Calculated properties

Within PBEsol, a substitutional Cl impurity at the S site (site 2 of 3) in monoclinic Cd₅S₅SeZn (space group P2) (1 in 10) is found to have a lattice parameter along the a axis of 5.810 Å, a lattice parameter b of 5.811 Å, a c-axis length of 9.253 Å, an average distance from the dopant site to its 4 nearest neighbors of 2.727 Å and a relative change in volume per atom of 2.449 %.
Within PBE+D3(BJ), a substitutional As impurity at the Se site (next to 3 Ta) in trigonal Se₄SnTa (space group P3̄m1) (6.25% As) is found to have a lattice parameter along the a axis of 3.649 Å, a c-axis length of 12.06 Å, an average distance from the dopant site to its 3 nearest neighbors of 2.587 Å and a relative change in volume per atom of -0.567 %.
A substitutional Sn impurity at the Nb site in trigonal Mo₂Nb (space group P3̄m1) (under +2.4% of biaxial strain in the (0001) plane ({111} on the underlying cubic axes), 16.7% Sn) was studied in PBEsol, where its lattice parameter along the a axis equals 4.575 Å, its c-axis length equals 2.719 Å, its average distance from the dopant site to its 8 nearest neighbors equals 2.835 Å and its relative change in volume per atom equals 0.753 %.
Mo4S4Se3Te (space group Pm) was studied in r2SCAN+D3(BJ), where its lattice parameter along the a axis equals 5.635 Å, its lattice parameter b equals 3.261 Å, its c-axis length equals 12.88 Å and its conventional unit-cell parameter β equals 90.40 deg.
Within LDA, orthorhombic Al₂Ga₂N₃P (space group Pmm2) is found to have a lattice parameter along the a axis of 3.303 Å, a lattice parameter b of 3.307 Å and a c-axis length of 9.183 Å.
Within PBEsol, rhombohedral ordered Ge₂.₅Si₀.₅N₄ (space group R3̄m) is found to have a lattice parameter along the a axis of 5.779 Å and a c-axis length of 14.13 Å.
CdSnS3 (space group R32) was studied in PBEsol, where its lattice parameter along the a axis equals 6.598 Å and its c-axis length equals 17.50 Å.
Within PBE+D3(BJ), trigonal ordered Zr₀.₅Ti₀.₅S₂ (space group P3̄m1) is found to have a lattice parameter along the a axis of 3.510 Å and a c-axis length of 11.24 Å.
pyrite-type iridium oxide was studied in PBEsol, where its lattice parameter along the a axis equals 4.863 Å, its calculated density equals 12.95 g/cm^3, its average nearest-neighbour interatomic distance equals 1.990 Å and its min. internuclear distance equals 1.990 Å. In the lab, IrO2 (tetragonal, P42/mnm) shows a density of 11.66 g/cm³.
Within PBEsol, Sc substituting for Ti (site 2 of 3) in Ti4Pt4Ge3Si (space group Amm2) (1 in 8) is found to have a lattice parameter along the a axis of 4.187 Å, a lattice parameter b of 8.380 Å, a c-axis length of 11.86 Å, an average distance from the dopant site to its 4 nearest neighbors of 2.618 Å and a relative change in volume per atom of 1.228 %.
Within PBEsol, monoclinic ordered Sn₀.₂₅Ge₁.₇₅C (space group Cm) is found to have a lattice parameter along the a axis of 13.38 Å, a lattice parameter b of 3.478 Å and a c-axis length of 8.569 Å.
A substitutional Zn impurity at the Ga site (3-fold site) in monoclinic CGa₂S (space group Cm) (under +3.6% of biaxial strain in the (10-10) plane (on the ordered crystal's own axes), 1 in 16) was studied in PBEsol, where its lattice parameter along the a axis equals 5.937 Å, its lattice parameter b equals 3.625 Å, its c-axis length equals 6.355 Å, its average distance from the dopant site to its 3 nearest neighbors equals 2.079 Å and its relative change in volume per atom equals -0.536 %.
orthorhombic ordered Mg₀.₁₂₅Zn₀.₈₇₅O (space group Amm2) was studied in r²SCAN, where its lattice parameter along the a axis equals 3.224 Å, its lattice parameter b equals 12.88 Å and its c-axis length equals 9.090 Å.
Mn substituting for Si in Ge5Si (space group P63mc) (1 in 6) was studied in PBE, where its lattice parameter along the a axis equals 4.032 Å, its c-axis length equals 19.89 Å, its average distance from the dopant site to its 4 nearest neighbors equals 2.448 Å and its relative change in volume per atom equals 0.140 %.
A substitutional S impurity at the Sb site in cubic iridium triantimonide (space group Im3̄) (1 in 24) was studied in r²SCAN, where its lattice parameter along the a axis equals 9.301 Å, its average distance from the dopant site to its 4 nearest neighbors equals 2.736 Å and its relative change in volume per atom equals -0.859 %.
Within PBE, tetragonal scandium niobate (space group I4₁/a) is found to have a lattice parameter along the a axis of 5.032 Å, a c-axis length of 10.63 Å, a calculated density of 4.980 g/cm^3, an average nearest-neighbour interatomic distance of 1.939 Å and a min. internuclear distance of 1.892 Å.
Within PBEsol, a substitutional Li impurity at the Cr site in triclinic CrMn₂Te₃ (space group P1̄) (1 in 4) is found to have a lattice parameter along the a axis of 3.995 Å, a lattice parameter b of 6.112 Å, a c-axis length of 10.57 Å, an average distance from the dopant site to its 8 nearest neighbors of 2.853 Å and a relative change in volume per atom of 0.855 %.
tetragonal C₂VZr (space group P4/mmm) was studied in PBEsol, where its lattice parameter along the a axis equals 3.146 Å, its c-axis length equals 4.379 Å, its calculated density equals 6.368 g/cm^3, its average nearest-neighbour interatomic distance equals 2.190 Å and its min. internuclear distance equals 2.190 Å.
KRbAl2Ge2O8 (space group P3) was studied in PBE, where its lattice parameter along the a axis equals 5.356 Å and its c-axis length equals 9.142 Å.
Within PBE, a substitutional Al impurity at the Sn site (next to 3 Ge and 1 Sn) in trigonal Ge₂SiSn₃ (space group P3m1) (1 in 12) is found to have a lattice parameter along the a axis of 4.321 Å, a c-axis length of 10.62 Å, an average distance from the dopant site to its 4 nearest neighbors of 2.573 Å and a relative change in volume per atom of -1.821 %.
Within PBEsol, N substituting for O (site 3 of 5) in NbVO5 (space group Cc) (5% N) is found to have a lattice parameter along the a axis of 12.37 Å, a lattice parameter b of 4.784 Å, a c-axis length of 5.484 Å, an average distance from the dopant atom to the nearest neighboring atom of 1.827 Å and a relative change in volume per atom of 0.495 %.
triclinic AsBi₃ClO₄Sb (space group P1) was studied in PBE, where its lattice parameter along the a axis equals 3.902 Å, its lattice parameter b equals 6.733 Å, its c-axis length equals 7.992 Å, its calculated density equals 7.800 g/cm^3, its average nearest-neighbour interatomic distance equals 2.360 Å and its average distance d_avg from As to the 4 nearest atoms equals 2.973 Å.
A substitutional Ge impurity at the Ga site in rhombohedral gallium(II) sulfide (space group R3̄m) (under +2.4% of biaxial strain in the (0001) plane, 1 in 14) was studied in PBE+D3(BJ), where its lattice parameter along the a axis equals 3.703 Å, its c-axis length equals 22.73 Å, its average distance from the dopant site to its 4 nearest neighbors equals 2.480 Å and its relative change in volume per atom equals 0.164 %.
CuAu-ordered GaAlAs2 (space group P-4m2) was studied in PBE, where its lattice parameter along the a axis equals 4.070 Å and its c-axis length equals 5.742 Å.